[HSE06 hybrid DFT] Si, zinc-zinc pair (Zn_Si–Zn_Si), charge +1, spin 1/2, about C2h symmetry, nucleus: Si with 3 Si at 2.33 to 2.36 Å and 1 Zn at 2.41 Å, 4.05 Å from the atom with the most spin, mean of 4 alike (remark: probably depends on the cell's size; sensitive to the k-mesh; rough, as it's sensitive to the k-mesh; the isotropic part lacks core polarization): principal ²⁹Si hyperfine value (smallest in size) = -1.15 MHz, principal ²⁹Si hyperfine value (middle in size) = -1.46 MHz, principal ²⁹Si hyperfine value (largest in size) = -17.2 MHz
[HSE06 hybrid DFT] 3C-CSi, vacancy-oxygen pair (Vac_Si–O_C), 3C polytype, charge 0, spin 1, about C3v symmetry, nucleus: Si with 4 C at 1.88 to 1.89 Å, 4.65 Å from the atom with the most spin, mean of 3 alike (remark: the isotropic part lacks core polarization): principal ²⁹Si hyperfine value (smallest in size) = -0.98 MHz, principal ²⁹Si hyperfine value (middle in size) = -1.04 MHz, principal ²⁹Si hyperfine value (largest in size) = -2.02 MHz